Computed values

When an O atom (bonded to 3 Ga; 2.76 Å from the defect) at interstitial H (charge -1; as H on metal; nearest metals In at 1.8 Å, In at 2.1 Å, Ga at 2.7 Å, In at 3.2 Å and Ga at 3.4 Å) in amorphous In-Ga oxide (In:Ga = 1:1) is calculated with HSE06 on r2SCAN geometries (remark: such values missed their lab check; a learned potential made the glass; usually not the lowest form at this charge; includes a lasting rearrangement of the glass), the quadrupole coupling C_Q of ¹⁷O is 6.15 MHz.
When an O atom (of a hydroxyl; neighbours In at 2.13 Å (which has 6 O), In at 2.16 Å (6 O); H at 0.992 Å; 0.99 Å from the defect) at interstitial H (charge +1; as a hydroxyl; nearest metals In at 2.6 Å, In at 2.7 Å, In at 3.0 Å, In at 3.1 Å and In at 3.1 Å) in In-Zn-O in the amorphous phase (In:Zn at. ratio 2:1) is calculated with LAK on r2SCAN geometries (remark: such values missed their lab check; a learned potential made the glass; includes a lasting rearrangement of the glass; the sign means little, as η is near 1), the quadrupole coupling C_Q of ¹⁷O is -5.03 MHz and the field-gradient asymmetry η is 0.82.
When an O atom (bonded to 1 In and 2 Ga; 3.92 Å from the defect) at interstitial H (charge -1; as a hydroxyl; nearest metals Ga at 2.6 Å, Ga at 2.6 Å, Ga at 2.7 Å, Ga at 2.8 Å and Ga at 3.0 Å) in In-Ga-O in the amorphous phase (In:Ga at. ratio 1:5) is calculated with HSE06 on r2SCAN geometries (remark: such values missed their lab check; a learned potential made the glass; metals trap two of the electrons, and in HSE06 such forms are almost never as stable as charge +1; includes a lasting rearrangement of the glass), the quadrupole coupling C_Q of ¹⁷O is 5.06 MHz.
When an O atom (bonded to 1 Ga and 3 Zn; 3.72 Å from the defect) at interstitial H (charge -1; as a hydroxyl; nearest metals Zn at 2.5 Å, Zn at 2.5 Å, Zn at 3.3 Å, Zn at 3.4 Å and Zn at 3.6 Å) in Ga-Zn-O in the amorphous phase (Ga:Zn at. ratio 1:5) is calculated with r²SCAN (remark: such values missed their lab check; a learned potential made the glass; it may ionize in a larger cell; metals trap two of the electrons, and in HSE06 such forms are almost never as stable as charge +1), the quadrupole coupling C_Q of ¹⁷O is 2.17 MHz and the field-gradient asymmetry η is 0.88.
We ran r²SCAN on an O atom (bonded to 1 Ga and 3 Zn; 2.73 Å from the defect) at an O vacancy holding two H (charge 0; as two H on metals; the missing O was bonded to 1 Ga and 3 Zn; nearest metals Zn at 2.0 Å, Ga at 2.2 Å, Zn at 2.3 Å, Zn at 2.3 Å and Ga at 3.3 Å) in amorphous Ga-Zn oxide (Ga:Zn = 1:2) (remark: such values missed their lab check; a learned potential made the glass) and found that its quadrupole coupling C_Q of ¹⁷O is 2.42 MHz and its field-gradient asymmetry η is 0.85.
We ran r2SCAN with semicore states on an O atom (bonded to 4 In at 2.16 to 2.26 Å) in amorphous In-Ga-Zn-O (In:Ga:Zn = 5:1:6) (defect-free quenched configuration #6) (remark: such values missed their lab check; a learned potential made the glass) and found that its quadrupole coupling C_Q of ¹⁷O is 1.80 MHz.
When an O atom (bonded to 1 In, 1 Ga and 2 Zn; 2.57 Å from the defect) at an O vacancy holding one H (charge -1; as H on metal; the missing O was bonded to 2 In and 2 Zn; nearest metals In at 1.7 Å, In at 2.0 Å, Zn at 2.3 Å, Zn at 2.9 Å and Ga at 3.6 Å) in amorphous In-Ga-Zn oxide (In:Ga:Zn = 5:1:3) is calculated with r²SCAN (remark: such values missed their lab check; a learned potential made the glass; it may ionize in a larger cell; metals trap two of the electrons, and in HSE06 such forms are almost never as stable as charge +1), the quadrupole coupling C_Q of ¹⁷O is -1.42 MHz and the field-gradient asymmetry η is 0.87.
We ran r²SCAN on an O atom (bonded to 3 In; 3.37 Å from the defect) at an O vacancy (charge 0; the missing O was bonded to 4 In; nearest metals In at 2.0 Å, In at 2.1 Å, In at 2.3 Å, In at 2.8 Å and In at 3.4 Å) in amorphous In2O3 (remark: such values missed their lab check; a learned potential made the glass; the structure isn't a minimum in HSE06; it may ionize in a larger cell) and found that its quadrupole coupling C_Q of ¹⁷O is 3.63 MHz and its field-gradient asymmetry η is 0.23.